First-principles data

With r2SCAN meta-GGA, we obtain for Ca6Au5In (Cmmm) a density of states at the Fermi level with spin-orbit coupling of 0.50 per eV per atom. With r2SCAN+rVV10, we obtain for C4H4N6O2 (P21/c) an energy separation between the two highest valence bands of 0.00 eV. Calculations on Ca2Ni3GaAs4 (No. 115) with r2SCAN meta-GGA yield a calculated bandgap of 0.00 eV. With r2SCAN meta-GGA, we obtain for ZnMn4N3 (No. 194) a DOS at the Fermi level of 0.30 per eV per atom. With r2SCAN meta-GGA, we obtain for Mg2IrAl (No. 194) an average net Bader charge per Mg atom of 1.53 e, an average net Bader charge per Ir atom of -4.65 e and an average net Bader charge per Al atom of 1.58 e. With HSE06 hybrid DFT, we obtain for BaLu2O4 (No. 63) a calculated lowest direct bandgap of 4.43 eV, a calculated energy gap including spin-orbit interaction of 4.36 eV and a calculated minimum direct band gap with spin-orbit coupling of 4.38 eV. With r2SCAN meta-GGA, we obtain for Zr4Ag (No. 12) a G-modulus of 35.1 GPa, a Young modulus of 94.1 GPa, a Poisson's ratio of 0.34, a volumetric mass density of 7.14 g/cm^3, a bulk modulus (K) of 98.4 GPa and a universal anisotropy of 1.5. With r2SCAN+U, we obtain for CaTiV(PO4)3 (Cc) an average net Bader charge per Ca atom of 1.69 e, an average net Bader charge per Ti atom of 2.49 e, an average net Bader charge per V atom of 2.09 e, an average net Bader charge per P atom of 3.91 e and an average net Bader charge per O atom of -1.50 e. Calculations on Ca2Cu3ZnSi4 (P-4m2) with r2SCAN meta-GGA yield a free-carrier plasma energy without interband screening of 5.16 eV, a smallest principal Drude plasma energy ħω_p of 4.05 eV, a first (lowest) plasmon energy of 15.20 eV, a solar absorptivity of the opaque material of 43 %, a visible transmittance T_vis at a film thickness of 10 nm of 32 % and an energy width ΔE of the hyperbolic window of 0.00 eV. Calculations on Mg2IrAl3 (R-3m) with r2SCAN meta-GGA yield a lightness (L*) of 83, a redness (a*) of 0.00, a yellowness (b*) of 6 and a CIELAB chroma of 6. With r2SCAN shifted to the HSE06 gap, we obtain for BaGaSiH (No. 156) a calculated onset–gap separation (E_onset − E_gap) of 0.54 eV, an energy at which direct absorption first reaches 10 per micrometre of 1.70 eV, a 589 nm absorption coefficient due to k-conserving transitions of 25 per μm and an ideal solar cell efficiency η (thickness L = 0.5 μm, direct absorption) of 17.6 %. Calculations on Sc3Ru2Ga4 (No. 12) with r2SCAN meta-GGA yield a C11 of 173 GPa, a C12 of 85.3 GPa, a C13 of 74.7 GPa, a C22 of 198 GPa, a C23 of 88.8 GPa and a C33 of 195 GPa. With r2SCAN meta-GGA, we obtain for Cu7Ag2Au2 (P-1) a plasma energy of 6.71 eV, an RMS Fermi velocity of 9.21 ×10⁵ m/s, a bulk resistivity × electron mean free path of 10.4 ×10⁻¹⁶ Ω m², a minimum plasma energy ħω_p of 6.26 eV, a maximum plasma frequency of 7.14 eV and a product of bulk resistivity and mean free path (ρ_0λ) along the optimal axis of 9.39 ×10⁻¹⁶ Ω m². With r2SCAN meta-GGA, we obtain for NdTaO4 (neodymium tantalate) (No. 14) an electron band mass of 1.40 m_0. Calculations on ordered Hf0.5Zr0.5Ni2Ga (No. 187) with r2SCAN meta-GGA yield a formation energy from the elements of -0.61 eV/atom. With r2SCAN meta-GGA, we obtain for La5Rh2In2 (No. 64) an average Bader volume of La of 25.6 Å3, an average Bader volume of Rh of 28.2 Å3 and an average Bader volume of In of 40.7 Å3. Calculations on TiW2Ru5B2 (No. 127) with r2SCAN meta-GGA yield an imaginary part of the interband dielectric function at 3 eV of 32 and an imaginary part of the interband dielectric function at 5 eV of 17. With r2SCAN+U, we obtain for Sr3Co2IrO9 (No. 5) an electron mass parallel to the b-axis of 0.51 m_0 and an electron effective mass m_e* along the a direction of 33 m_0. Calculations on KCuPO4 (potassium copper phosphate) (No. 4) with r2SCAN meta-GGA yield a calculated lowest direct bandgap of 1.47 eV. Calculations on BeS (P-3m1) with r2SCAN+rVV10 yield an electron effective mass in the ab plane of 0.36 m_0 and an electron effective mass along c of 5.2 m_0. Calculations on MgRhIn5 (No. 123) with r2SCAN meta-GGA yield a real permittivity ε′ at 633 nm of -20 and an imaginary permittivity ε″ at 633 nm of 24. Calculations on Cu2V2O7 (P-1) with r2SCAN shifted to the HSE06 gap yield a RI at 589 nm (vibration direction 52° from b) of 2.15, a RI at 589 nm (vibration direction 41° from b) of 2.27 and a refractive index at 589 nm at 46° to the c axis of 2.35. Calculations on CaRhGe2 (Cmcm) with r2SCAN meta-GGA yield an imaginary part of the interband dielectric function at 3 eV of 7.5 and an imaginary part of the interband dielectric function at 5 eV of 6.7. With r2SCAN meta-GGA, we obtain for LaAu3Al2 (No. 65) a density of states at the Fermi level with spin-orbit coupling of 0.42 per eV per atom. With r2SCAN+rVV10, we obtain for KNa2Mg2H7 (No. 139) an average net Bader charge per K atom of 0.77 e, an average net Bader charge per Na atom of 0.86 e, an average net Bader charge per Mg atom of 1.65 e and an average net Bader charge per H atom of -0.83 e. With r2SCAN meta-GGA, we obtain for CaIr3Ga4 (No. 123) a resistivity × MFP, worst axis of 18.0 ×10⁻¹⁶ Ω m². Calculations on SrRh2P2 (No. 139) with r2SCAN meta-GGA yield a reflectance at 450 nm of 36 %, a reflectance at 550 nm of 37 %, a reflectance at 633 nm of 44 % and a reflectance at 650 nm of 43 %. Calculations on Pb2Al2Si2O9 (No. 60) with r2SCAN meta-GGA yield a number of 3p electrons per silicon atom in filled states of 0.9, an occupied Si 3p band center relative to the valence band maximum of -5.20 eV, a number of 2p electrons per oxygen atom in filled states of 5.1 and an occupied O 2p band center relative to the valence band maximum of -3.17 eV. With r2SCAN meta-GGA, we obtain for TiV2W (P4/mmm) a wavelength of the reflectance dip of 440 nm and a reflectance R(λ_dip) of 50 %. With r2SCAN meta-GGA, we obtain for Pd3Cu3B (No. 227) an EFG V_zz (Pd) of -2.15 ×10²¹ V/m², a Pd quadrupolar asymmetry parameter η_Q of 0.44, a magnitude of C_Q(Pd) of 34.3 MHz, a highest-frequency Pd NQR line of 9.94 MHz, an EFG V_zz (B) of 0.12 ×10²¹ V/m² and a B quadrupolar asymmetry parameter η_Q of 0.00. With r2SCAN meta-GGA, we obtain for Ca6Co(CN2)2N3 (No. 18) a nearest-neighbour C–N distance of 1.23 Å, a nearest-neighbour Co–N distance of 1.82 Å and a nearest-neighbour Ca–N distance of 2.34 Å. With r2SCAN+U, we obtain for Cu2AlF6 (No. 58) a magnetisation μ_0M of 0.11 T.